DFT results

Crystal & Space group & Case & Functional & Result \\
\hline
Cd2 Mg2 S3 Se1 & Pmm2, orthorhombic & pressure: 3 GPa & r²SCAN & largest Se–ligand distance in the first coordination shell 2.597 Å; relative volume variation -4.621 % \\
Ge2 P4 Ru1 Sn2 & P1, triclinic & - & PBEsol & E$_{f}$ -0.19 eV per atom \\